Formula, Space group, System, Functional, Result
2H-GaCuO₂, P6₃/mmc, "Ni dopant on a Cu site, 1-in-8 replacement", GGA-PBE, "a 3.010 Å; lattice constant c 11.56 Å; doped-site bond distance d_avg, averaged over the 2 nearest neighbours 1.877 Å; relative change in volume per atom -0.269 %"
GaZn₅, P-6m2, "Al dopant on a Zn site (site 2 of 3), 20% Al doping", GGA-PBEsol, "a 2.768 Å; lattice constant c 13.74 Å; doped-site bond distance d_avg, averaged over the 12 nearest neighbours 2.788 Å; relative change in volume per atom 3.299 %"
ordered WS₁.₅Te₀.₅, P3m1, "As dopant on a S site (site 3 of 3), 1-in-12 replacement", PBE+D3(BJ), "a 3.250 Å; lattice constant c 12.39 Å; doped-site bond distance d_avg, averaged over the 3 nearest neighbours 2.551 Å; relative change in volume per atom -0.040 %"
SnNbHfS₆, P3m1, -, r2SCAN+D3(BJ), a 3.559 Å; lattice constant c 17.67 Å
ZrMoCS, P-6m2, "P substituting for S (next to 6 Mo), 25% P", GGA-PBEsol, "a 3.303 Å; lattice constant c 11.58 Å; doped-site bond distance d_avg, averaged over the 6 nearest neighbours 2.528 Å; relative change in volume per atom -0.437 %"
GeSi3, P3m1, -, GGA-PBE, a 3.901 Å; lattice constant c 19.36 Å
ordered Cd₀.₂₅Hg₀.₇₅Te, P-43m, "Li dopant on a Cd site, 1-in-4 replacement", r²SCAN, "a 6.541 Å; doped-site bond distance d_avg, averaged over the 4 nearest neighbours 2.729 Å; relative change in volume per atom -1.596 %"
Ga5P2As3, Cm, -, GGA-PBE, a 6.919 Å; b-axis length 3.995 Å; lattice constant c 16.47 Å